Calculated properties

formula & space group & case & method & result \\
\hline
hexagonal Ga₂CuAgO₄ & P-6m2 & -2.4% isotropic strain within the (0001) plane & HSE06 & a-axis lattice constant 2.918 Å; cell length c 12.00 Å; D_calc 7.035 g/cm³; average nearest-neighbour interatomic distance 1.944 Å; minimum first-shell coordination distance d_min of Ga 1.971 Å; maximum distance from Ga to its first-shell neighbors 1.972 Å \\
MgZn3Se3Te & P3m1 & - & HSE06 & a-axis lattice constant 4.155 Å; cell length c 13.61 Å; D_calc 4.776 g/cm³; average nearest-neighbour interatomic distance 2.510 Å; minimum first-shell coordination distance d_min of Se 2.469 Å; maximum distance from Se to its first-shell neighbors 2.590 Å \\
tetragonal CuCo₄Sc₅ & P4/mmm & - & r²SCAN & a-axis lattice constant 3.086 Å; cell length c 16.07 Å; D_calc 5.686 g/cm³; average nearest-neighbour interatomic distance 2.693 Å \\
monoclinic VTaTi₂C₂ & Cm & - & PBEsol & a-axis lattice constant 9.603 Å; b-axis lattice constant 3.035 Å; cell length c 5.246 Å; D_calc 7.762 g/cm³; average nearest-neighbour interatomic distance 2.064 Å; cell angle beta (conventional cell) 100.3 ° \\